crystal & case & method & remark & result \\
\hline
Ge (Fd-3m) with Te on 3.12% of the Ge sites (1.4×10²¹ cm⁻³) & periodic array of neutral dopants, at the undoped r2SCAN lattice, no spin-orbit coupling, conduction band edge taken at L & DFT (r2SCAN) & not checked against measurements & free electrons per dopant 2 \\
Ta-doped InGaZnO$_4$ (R3m, 6.25% of Ga sites, 7.7×10²⁰ cm⁻³) & crystal with Ga and Zn in separate layers, periodic array of neutral dopants, at the undoped r2SCAN lattice, no spin-orbit coupling & TASK on r2SCAN geometries & not checked against measurements & free electrons per dopant 2 \\
P63mc ZnO containing 2.6×10²¹ cm⁻³ of Sc_Zn substitutional defects (6.25% of Zn sites) & periodic array of neutral dopants, at the undoped r2SCAN lattice, no spin-orbit coupling & DFT (r2SCAN) & not checked against measurements & free electrons per dopant 1 \\
3C polytype of SiC (F-43m) with nitrogen substituting for 3.12% of the carbon at a dopant density of 1.5×10²¹ cm⁻³ & periodic array of neutral dopants, at the undoped r2SCAN lattice, no spin-orbit coupling & DFT (r2SCAN) & not checked against measurements & free electrons per dopant 1 \\
GaAs (F-43m) with Ge on 6.25% of the Ga sites (1.4×10²¹ cm⁻³) & periodic array of neutral dopants, at the undoped r2SCAN lattice, no spin-orbit coupling & HSE06 on r2SCAN geometries & not checked against measurements & free electrons per dopant 1; calculated E$_g$ (undoped host) 1.300 eV \\
heavily Ta-doped In$_2$O$_3$ (Ia-3) with 3.12% substitution on the In sublattice (9.5×10²⁰ cm⁻³) & periodic array of neutral dopants, site beside 6 O, at the undoped r2SCAN lattice, site symmetry 2, no spin-orbit coupling & HSE06 on r2SCAN geometries & not checked against measurements; another form is close in energy, and other methods may prefer it & free electrons per dopant 2 \\
Ge-doped InGaZnO$_4$ (R3m, 6.25% of In sites, 7.7×10²⁰ cm⁻³) & crystal with Ga and Zn in separate layers, periodic array of neutral dopants, at the undoped r2SCAN lattice, no spin-orbit coupling & LAK on r2SCAN geometries & not checked against measurements & free electrons per dopant 1 \\